DFT results

Task: estimate the N12 result for a K(Ca) center in orthorhombic CaGe2O5 (1 in 4) (remark: doubtful: it includes the strain energy of another functional's geometry).
Answer: energy of substitution 5.99 eV

Task: estimate the DFT-PBEsol result for a Pt(Pd) center in cubic InPdTi6 [Pm-3, cubic] (1 in 4).
Answer: energy of substitution -1.20 eV

Task: estimate the hybrid DFT (HSE06) result for Se substituting for O (site 2 of 3) in Ba6O5F [C2/m] (1 in 15).
Answer: energy of substitution 2.07 eV

Task: estimate the DFT-PBEsol result for a Bi(Ge) center (next to 8 Pd and 1 Zr) in orthorhombic Pd3ZrGe2 [Pmc2_1, orthorhombic] (1 in 8).
Answer: energy of substitution 0.97 eV